Calculated properties

The (110) surface of NiMg (Pm-3m) (6.4 Å film) was studied in LDA, where its surface energy equals 1.49 J/m².

a beta-nickel diarsenide(100) slab (film 9.3 angstroms in thickness) was studied in PBEsol (remark: doubtful: it includes the strain energy of another functional's geometry), where its surface energy equals 1.45 J/m².

a lithium iron arsenide(100) slab (P4/nmm, no. 129) (film 5.7 angstroms in thickness) was studied in PBE, where its surface energy equals 1.10 J/m².

a delta-Ni₂Al₃(0001) slab (film 14.8 angstroms in thickness) was studied in PBE, where its surface energy equals 1.68 J/m².